Computed values

Compound	Space group	Functional	Electron mass (along b) [m_e]	Electron mass (along a) [m_e]
Cs2CdNp2S6	C2/m	r2SCAN+rVV10	4.6	12